Computed values

LaSb, (110) film, about 15 Å thick
functional: DFT-HSE06
remark: doubtful
D(E) averaged from about 0.2 eV below to about 0.2 eV above E_F: 0.328 states/eV per atom

2H-MoTe2, Al at the Mo position (AlMo), 1 in 8
functional: r2SCAN+rVV10
remark: doubtful: the moment doesn't fit the electron count, so bands are partly filled on this k-mesh
total spin moment per cell: 2.75 Bohr magnetons
maximum site-projected spin moment: 0.706 Bohr magnetons

TiPd6In (P4/mmm), neutral Pd vacancy (next to 2 In, 8 Pd and 2 Ti), 32-atom cell
functional: r2SCAN+D3(BJ)-ATM
D(E) averaged from about 0.4 eV below to about 0.4 eV above E_F: 0.406 states/eV per atom

Ba2 Sr2 Zn1 (I4/mmm, #139)
functional: DFT-r2SCAN
cell parameter a: 4.195 Å
cell parameter along the c axis: 27.77 Å
crystal density: 3.502 g/cm3
mean nearest-neighbor separation: 3.791 Å
minimum interatomic distance: 3.522 Å

Pd1 V1 (P4/mmm, #123), (110) slab, 5.6 Å film
functional: DFT-PBEsol
electron work function: 4.6 eV

Hf1 In1 Pd6 (P4/mmm, #123), neutral missing In atom (VIn), 32-atom cell
functional: PBEsol+SOC
D(E) averaged from about 0.4 eV below to about 0.4 eV above E_F: 0.679 states/eV per atom

perovskite InCrO3, (100) slab, 5.4 Å film
functional: r2SCAN+rVV10
remark: not the ground state
magnetic moment: 0.6 μB per atom

CaAg2In2 (Fmmm), Mg substituting for In (5-fold site), 1 in 12
functional: DFT-r2SCAN
D(E) averaged from about 0.4 eV below to about 0.4 eV above E_F: 0.420 states/eV per atom

In6GaBi (P4/mmm)
functional: MACE-MPA-0 (machine-learned potential)
mean atomic volume: 27 Å^3/atom

TaN (P-62m), Li substituting for Ta (6-fold site), 1 in 18
functional: optPBE-vdW
D(E) averaged from about 0.4 eV below to about 0.4 eV above E_F: 0.172 states/eV per atom

As4 Br1 K1 O6 (P6/mmm, #191), neutral missing O atom (VO), 36-atom cell
functional: DFT-r2SCAN
average outward breathing displacement of the defect's nearest neighbours: -0.078 Å
largest displacement of a host atom: 0.178 Å

Ag2 Bi1 K2 Na2 Sb1 (Pm, #6)
functional: WC
remark: doubtful: it includes the strain energy of another functional's geometry
E_f: -0.3 eV per atom